{"compound": "rhombohedral perovskite BiAlO3", "system": "Cu at an interstitial site (Cu_{i})", "method": "r2SCAN, against HSE06's band edges", "depth of the donor charge transition level from the CBM [eV]": 0.26, "distance of the deepest charge transition level from the closer band edge [eV]": 1.79, "acceptor ionization energy [eV]": 3.88}
{"compound": "(100) thallium fluoride surface", "space_group": "Pbcm, orthorhombic", "method": "DD-RSH-CAM, as a correction to r2SCAN+rVV10", "DD-RSH-CAM ionization potential [eV]": 6.39, "DD-RSH-CAM electron affinity [eV]": 2.13}
{"compound": "K2AgTaTe4", "space_group": "Fddd, orthorhombic", "method": "HSE06", "calculated energy band gap [eV]": 2.0}
{"compound": "PdSn3O8", "space_group": "R-3m, rhombohedral", "method": "r2SCAN+U+rVV10", "crystallographic density Dx [g/cm3]": 6.72, "decomposition energy ΔEd (compound minus competing phases) [meV/atom]": 180}
{"compound": "(150) CuPtSbS2 surface", "space_group": "Cmc21, orthorhombic", "method": "r2SCAN+rVV10", "electron work function [eV]": 5.2}
{"compound": "(0001) CrTi2O6 surface", "space_group": "P-31m, trigonal", "method": "r2SCAN+U+rVV10", "surface energy σ [J/m^2]": 0.8}
{"compound": "CaFe5As3", "space_group": "P21/m", "method": "r²SCAN", "E_f [eV/atom]": -0.3}
{"compound": "Pb3ZrTi2O9", "space_group": "Pmm2, orthorhombic", "method": "r2SCAN+U", "modulus of rigidity [GPa]": 45, "Young's modulus [GPa]": 116}
{"compound": "Sr2BiSbO6", "space_group": "R-3, rhombohedral", "method": "r²SCAN", "E_f [eV/atom]": -2.2}
{"compound": "TlSn2Te3", "space_group": "Immm", "method": "r²SCAN", "modulus of rigidity [GPa]": 15, "Young's modulus [GPa]": 40}
{"compound": "CaLaMgTaO6", "space_group": "Pc, monoclinic", "method": "r2SCAN+rVV10, averaged at 300 K", "direction-averaged hole mass [m_e]": 6.89}
{"compound": "chrome carbide", "space_group": "Cmcm, orthorhombic", "method": "r2SCAN+rVV10", "total magnetic moment per atom [μB per atom]": 0.0}